Calculated properties

compound; symmetry; functional; remark; bulk modulus [GPa]
Ga2 Hf5 N2 Zr1; Cm; PET-MAD-S 1.6 (machine-learned potential); -; 129
AgRh3; Pm-3m; PBEsol; -; 236
As4 Ba4 Cd1 Sn1; Cm; PET-MAD-S 1.6 (machine-learned potential); -; 34
Ba2 O9 Sr1 Ti3; P3m1; rigid-ion Morse (force field); doubtful; 164
InAlO3; Cm; SevenNet-l3i5 (machine-learned potential); -; 96
Ga8AlInAs10; P-4; GFN1-xTB (tight binding); -; 58
Bi2 Sb2 Se1 Te5; Cm; PBEsol; -; 36
Ag3 Co4 Pd1; R-3m; MACE-MPA-0 (machine-learned potential); -; 145
As1 In3 N1 P1; Imm2; PBEsol; -; 77
Ag3 Co10 Pd1; Pm; MACE-MPA-0 (machine-learned potential); -; 157
Ga1 In3 P4; P-43m; PBE; -; 63
Cd3 S1 Se1 Te2 Zn1; Pmm2; PBE; -; 44